Simulation summary

GGA-PBE gives Al13Os4 in C2/m (-1.5% uniaxial strain along [100]) a V/N of 15.4 Å³/atom.

GGA-PBE predicts that In2Ga5As7 in Cm (Cm order with 38% unlike pairs) has a V/N of 25.5 Å³/atom.